pyrrole adsorbed on bare Ge(100), with buckled dimers (p(2×2)), molecular adsorption, coverage 0.78 nm⁻² by r2SCAN+rVV10 → Bader net charge on the adsorbed molecule or its fragments 0.16 e, adsorbate-induced shift of the vacuum level -0.60 eV
TS1 (SiF3-OSi(OH)3 + H3PO4, Si–O cleavage, SiO2 cluster model, aq.), 3 further explicit waters, etchant at 1 mol/L, associative path; at this point: Si-O forms and H transfer by B3LYP-D4/C-PCM → Si–O_LG distance (LG: leaving group) 1.600 Å, absolute value of the imaginary frequency 168 cm^-1, d(Si–O) of the forming bond 2.247 Å, angle between the incoming and leaving groups at the reaction center 85 degrees
4H-carborundum, nearest-neighbor Ti_Si–V_C pair, at the h site of C and the k site of Si, spin moment 0 μB in charge state +2 and 1 μB in charge state +1 by DFT-r2SCAN (remark: this method missed its lab check) → transition level ε(+2/+1) measured from the VBM 0.49 eV, transition level ε(+2/+1) measured down from the CBM 2.11 eV
Si(100)(2×1)-H, one H atop each dimer atom, etch step (*Ge)(*Si)(*SiH)SiF + HF(g) → (*Si)(*SiH)SiF2 + *GeH (HF breaking the Si-Ge back bond; Ge in place of one of the site's Si neighbours), 1.18 nm² slab cell by transition-state theory on RPBE//r2SCAN+rVV10 (remark: r2SCAN+rVV10 missed its lab check on barriers) → log10 r (r in s⁻¹ per free site) from the gas phase at 1 Torr, 25 °C -20.8, log10 r (r in s⁻¹ per free site) from the gas phase at 1 Torr, 250 °C -10.6, log10 r (r in s⁻¹ per free site) from the gas phase at 1 Torr, 600 °C -5.1
dissociation of adsorbed HBr into adsorbed Br and H on Mo(110) by r2SCAN+rVV10//rev-vdW-DF2 (remark: the same calculation in rev-vdW-DF2 missed its lab check; the saddle is mainly another motion than the bond's breaking) → energy barrier for the surface reaction from the adsorbed initial state 0.08 eV, apparent activation barrier, referenced to the gas-phase reactant -0.50 eV
cleavage of chlorine from surface-bound SiClF2, with SiF2 and Cl both staying adsorbed, on NbSi2(10-12) terminated by silicon by harmonic transition-state theory on RPBE//rev-vdW-DF2 → log10 k_f(200 °C) in s⁻¹ 10.3, log10 k_f(300 °C) in s⁻¹ 10.7, log10 k_f(400 °C) in s⁻¹ 10.9, log₁₀(k_−1/s⁻¹), reverse step, per site with θ = 1 for each reacting adsorbate, T = 300 °C 7.7
one Cl atom replacing one O atom in amorphous Ga-Zn oxide (Ga:Zn atomic ratio 1:5), O site with d(O–Ga) = 1.84 Å and d(O–Zn) = 1.96, 2.06, 2.15 Å in the defect-free cell, ε_F at CBM, μ = ½E(Cl2) and ½E(O2) by DFT-HSE06 (remark: a learned potential made the glass; not checked against measurements; one site in one model) → energy of formation for charge state +1 2.02 eV
hydroxylated α-cristobalite SiO2(101) with 4.9 single silanols per nm², reaction O-H* + AlEt3 → O-AlEt2* + C2H6 (first ligand exchange), in-plane supercell area 1.63 nm² by r2SCAN+rVV10 (remark: not checked against measurements) → ΔE_ads before reaction (negative if bound) -1.34 eV, overall reaction energy, from separated reactants to separated products -2.13 eV, energy of the separated products relative to the separated reactants, at the best site found -2.88 eV, energy change from separated reactants to products still adsorbed on the surface -2.51 eV, energy of desorption of the gaseous product 0.38 eV
F_O in an amorphous-SiO2 stack between W(110) electrodes carrying 1.8×10¹⁴ additional O per cm², interface 1, 3.0 Å from the electrode's outermost plane, site bonded to 1 Si and 2 W, 8.8×10¹³ /cm² by LAK (remark: one site in one model; the defect moves or rebonds away from this site; includes a wider rearrangement of the stack; not checked against measurements) → defect formation energy for electrons exchanged with the electrode Fermi level, with respect to F2 and O2 molecules -0.88 eV
reaction C2H6* → 2 CH3* on Si-terminated ZrSi2(021) (axes c < a < b) by rev-vdW-DF2 (remark: not checked against measurements) → energy of reaction with all species adsorbed separately -1.23 eV
interstitial H in amorphous In2O3, Fermi level at the conduction band minimum, against ½H2 by DFT-HSE06 (remark: a learned potential made the glass; not checked against measurements) → standard deviation across samples of the minimum formation energy over all sites, charge +1 0.10 eV, sample-to-sample standard deviation of the defect formation energy at the lowest-energy site (q = -1, only hydride configurations counted at q = -1) 0.25 eV
Ag2 O7 Te2 (Imma, No. 74), r²SCAN geometry, a < c < b setting by r2SCAN with spin–orbit coupling (remark: its Fermi surface is small, so slight doping could change this greatly; it has a gap, or nearly one, in some functional, so may be no metal) → ballistic conductance per unit area across the (001) plane 0.0201 ×10¹⁵ S/m², ballistic conductance per unit area across the (100) plane 0.0234 ×10¹⁵ S/m², ballistic conductance per unit area across the (010) plane 0.0316 ×10¹⁵ S/m², ballistic conductance per unit area across the (110) plane 0.0255 ×10¹⁵ S/m², ballistic conductance per unit area across the (101) plane 0.0234 ×10¹⁵ S/m², ballistic conductance per unit area across the (011) plane 0.0250 ×10¹⁵ S/m²
Hf0.5Zr0.5O2:Gd (Pca2₁, 6.25% cation-site substitution, 1.56% of O sites vacant for charge balance), (001) film, -3% biaxial strain, Hf15Zr15Gd2O63 SQS cell, single domain, axis 1 = long axis, axis 3 ∥ P (fluorite reference) by DFT-r2SCAN (remark: not checked against measurements; functionals disagree widely) → effective d33 of a film clamped by its substrate, along the film normal -1.37 pm/V
Si30B8O72 glass (a borosilicate with cation ratio B:Si = 4:15), reaction B-O + HF → B-F + H-O of one molecule with one B-O bond, for one 1.38 Å B–O bond selected for low product energy, attacked B coordinated by 3 O, leaving O by 2 B, B–O–B angle 130° by r2SCAN on r2SCAN+rVV10 geometries (remark: the same calculation in r2SCAN+rVV10 missed its lab check on reaction energies; the glass is a bond-switching model) → E(product) − E(empty glass) − E(free molecule) -0.91 eV
gas-phase dissociative electron attachment e⁻ + n-C5H12 → CH3CH2CH2CH2CH2⁻ + H, parent molecule: pentane by CCSD(T)//ωB97X-D3(BJ) (remark: not checked against measurements) → thermochemical onset at 0 K 4.28 eV
In-Ga-Zn oxide (amorphous, 1:4:1 metal atomic ratio), O atom (bonded to 3 Ga and 1 Zn; 2.92 Å from the defect) at an O vacancy (charge 0; the missing O was bonded to 1 In and 2 Ga; nearest metals Ga at 1.3 Å, Ga at 1.7 Å, In at 2.5 Å, Ga at 3.1 Å and Ga at 3.4 Å) by DFT-r2SCAN (remark: such values missed their lab check; a learned potential made the glass) → ¹⁷O quadrupole coupling constant (C_Q) 2.59 MHz, EFG asymmetry parameter η 0.80
wurtzite GaN (P63mc), In on Ga's site next to interstitial H, charge -1, Cs symmetry, local vibrational mode: the highest of 3, mainly a stretch of In-H by DFT-r2SCAN → H→D isotope shift of the defect's harmonic vibrational frequency -422.8 cm^-1, harmonic H/D frequency ratio with the defect's H replaced by D 1.389
dissociation of BeI2 into BeI and I in the gas phase by PBE0-D3(BJ)//ωB97X-D3(BJ) (remark: not checked against measurements) → bond dissociation energy at 0 K 3.94 eV
amorphous SiOCN with 11 at.% H (Si40O40N18C10H14 model), reaction Si-C + NH3 → Si-NH2 + H-C of one molecule with one Si-C bond, at one 1.89 Å bond picked for a low transition state, with the attacked Si bonded to 2 O, 1 N and 1 C, and the leaving C to 2 H and 2 Si at angles of 101°, 111° and 118° to the bond by r2SCAN+rVV10 (remark: this method missed its lab check on reaction energies; the glass is a bond-switching model) → E(product) − E(empty glass) − E(free molecule) -1.03 eV
clean Ru(0001), band of the Si-C stretch of CH3 bonded to Si (mixed with the rock of CH3 bonded to Ru and Si; one mode per cell) at the reacting site before the step Cl* + SiMe3* → SiMe3Cl (earlier: SiMe3Cl dissociates at its bond to Cl), 1.0 nm² per periodic cell by r2SCAN+rVV10 → average length of the stretching bonds 1.889 Å, Cartesian interatomic force constant along the bond 12.3 eV/Å², contribution of the assigned motion to the band 57 %
amorphous Al2O3 with 7.2×10¹⁴ OH/cm², reaction [C8H17S]* + MoCl5 → Cl* + [C8H17S]MoCl4 at a full inhibitor layer of 1-octanethiol (bound by OctSH + OH* → C8H17S* + H2O; 4.5 per nm²), in-plane cell area 1.11 nm² by r2SCAN+rVV10 (remark: not checked against measurements; one patch of a glass that a learned potential made; the separated products may be too high; the slab has a lower form) → energy of the separated products relative to the separated reactants -0.22 eV
isolated system of one neutral ruthenium atom and one neutral lead atom, lowest state found, impact parameter b = 0, vs. E_cm by scalar-relativistic r2SCAN (remark: not checked against measurements; lacks spin-orbit coupling, which matters here) → closest-approach distance at 1 eV 2.003 Å, closest-approach distance at 3 eV 1.921 Å, closest-approach distance at 10 eV 1.756 Å, closest-approach distance at 30 eV 1.537 Å, closest-approach distance at 100 eV 1.259 Å, closest-approach distance at 300 eV 1.001 Å
amorphous Si2N2O surface model with NH2, OH and NH groups at respective areal densities of 1.7, 3.4 and 3.4 nm⁻², reaction MoF6 → MoF5* + F* (opening one of the surface's Si-N bonds), in-plane cell area 1.18 nm² by HSE06-D3(BJ)//r2SCAN+rVV10 (remark: r2SCAN+rVV10 missed its lab check on barriers; a higher saddle may lie on the way; includes a surface proton's move; its edge-sharing tetrahedra may be unusually reactive; one patch of a glass that a learned potential made; the slab has a lower form) → reaction barrier from the adsorbed state 1.68 eV
glassy InGaZnO4, O atom (bonded to 1 In, 1 Ga and 2 Zn; 3.63 Å from the defect) at an O vacancy (charge 0; the missing O was bonded to 1 In, 1 Ga and 1 Zn; nearest metals Ga at 1.7 Å, Zn at 1.8 Å, In at 2.4 Å, Zn at 3.2 Å and In at 3.4 Å) by LAK on r2SCAN geometries (remark: such values missed their lab check; a learned potential made the glass) → ¹⁷O quadrupole coupling constant (C_Q) -2.62 MHz